Computed values

With r²SCAN, we obtain for YReO4 (Cmcm, orthorhombic) a volume per atom of 13.1 Å³ per atom.

Calculations on Sc6CoTe2 (P-62m, hexagonal) with r²SCAN yield a mean screening shift of the Sc 2p3/2 core level of -0.16 eV.

With r²SCAN, we obtain for Pd5ZnP (P4/mmm) a transport spin polarisation Pt (negative for minority spin) of 0.00 %, a min. plasma freq. over all directions of 4.43 eV, a ħω_p (largest principal component) of 5.21 eV, a product of bulk resistivity and electron mean free path of 15.4 10⁻¹⁶ Ω m², a (ρλ)_min (best transport axis) of 12.0 10⁻¹⁶ Ω m² and a ρ0λ along the worst transport axis of 18.0 10⁻¹⁶ Ω m².

Calculations on LiIrAl2 (Fm-3m, cubic) with r²SCAN yield a formation energy per atom of -0.79 eV per atom.